Computed values

Calculations on the gas-phase dissociative electron attachment e⁻ + ZrH3Cl → ZrH3 + Cl⁻ with PBE0-D3(BJ)//ωB97X-D3(BJ) (remark: not checked against measurements) yield a thermochemical onset at 0 K of 1.71 eV. Calculations on the reaction WOCl$_{2}$(g) + e⁻ → WOCl⁺(g) + Cl⁻(g) + e⁻ with B2GP-PLYP-D3(BJ)//ωB97X-D3(BJ) (remark: not checked against measurements; a ground state's spin is unsure) yield a thermochemical onset at 0 K of 9.60 eV. Calculations on the gas-phase dissociative electron attachment e⁻ + CH2=NH → CH2 + NH⁻ (parent molecule: methanimine) with PBE0-D3(BJ)//ωB97X-D3(BJ) (remark: not checked against measurements) yield a thermochemical onset at 0 K of 6.31 eV. With PBE0-D3(BJ)//ωB97X-D3(BJ), we obtain for BiBr⁺ formation from gas-phase BiBr$_{2}$ (e⁻ + BiBr$_{2}$ → BiBr⁺ + Br + 2e⁻) (remark: not checked against measurements) a thermochemical onset at 0 K of 10.38 eV. With B2GP-PLYP-D3(BJ)//ωB97X-D3(BJ), we obtain for the gas-phase DEA reaction VO$_{2}$(OH) + e⁻ → VO(OH) + O⁻ (remark: not checked against measurements) a thermochemical onset at 0 K of 4.95 eV. With CCSD(T)//ωB97X-D3(BJ), we obtain for IF$_{3}$⁺ formation from gas-phase IF$_{4}$ (e⁻ + IF$_{4}$ → IF$_{3}$⁺ + F + 2e⁻) (remark: not checked against measurements) a thermochemical onset at 0 K of 12.93 eV. With r²SCAN-D4//ωB97X-D3(BJ), we obtain for the reaction GeH$_{3}$(OH)(g) + e⁻ → GeH$_{2}$(OH)⁺(g) + H⁻(g) + e⁻ (remark: not checked against measurements) a thermochemical onset at 0 K of 10.34 eV. With ωB97M-V//ωB97X-D3(BJ), we obtain for the gas-phase dissociative ionization e⁻ + Ru(allyl)2(CO)2 → Ru(allyl)2(CO) + CO⁺ + 2 e⁻ (remark: not checked against measurements) a thermochemical onset at 0 K of 15.73 eV. With B2GP-PLYP-D3(BJ)//ωB97X-D3(BJ), we obtain for dissociative ionization of gaseous SrH by electron impact to form Sr⁺ + H + 2 e⁻ (remark: not checked against measurements) a thermochemical onset at 0 K of 7.23 eV. Calculations on the gas-phase dissociative ionization e⁻ + GeH(NMe2) → Ge(NMe2) + H⁺ + 2 e⁻ with r²SCAN-D4//ωB97X-D3(BJ) (remark: not checked against measurements) yield a thermochemical onset at 0 K of 16.47 eV. Calculations on electron ionization of gaseous P(NH$_{2}$)$_{2}$ with neutral loss of P(NH$_{2}$) to leave NH$_{2}$⁺ and 2 free electrons with B2GP-PLYP-D3(BJ)//ωB97X-D3(BJ) (remark: not checked against measurements; a ground state's spin is unsure) yield a thermochemical onset at 0 K of 14.33 eV. Calculations on the gas-phase dissociative electron attachment e⁻ + Ga(MeCp)Me2 → Ga(MeCp)Me + CH3⁻ with PBE0-D3(BJ)//ωB97X-D3(BJ) (remark: not checked against measurements) yield a thermochemical onset at 0 K of 3.13 eV. Calculations on the gas-phase dissociative ionization e⁻ + Cu(OiPr) → Cu⁺ + OiPr + 2 e⁻ with CCSD(T)//ωB97X-D3(BJ) (remark: not checked against measurements) yield a thermochemical onset at 0 K of 10.64 eV. With ωB97M-V//ωB97X-D3(BJ), we obtain for dissociative ionization of gaseous Ag(CO) by electron impact yielding Ag⁺ + CO + 2 e⁻ (remark: not checked against measurements) a thermochemical onset at 0 K of 7.29 eV. With ωB97M-V//ωB97X-D3(BJ), we obtain for the gas-phase dissociative ionization e⁻ + Ge(OH)(OtBu) → Ge(OtBu) + OH⁺ + 2 e⁻ (remark: not checked against measurements) a thermochemical onset at 0 K of 17.48 eV. Calculations on electron ionization of gaseous MgI(OH) with neutral loss of MgI to leave OH⁺ and 2 free electrons with ωB97M-V//ωB97X-D3(BJ) (remark: not checked against measurements) yield a thermochemical onset at 0 K of 17.60 eV.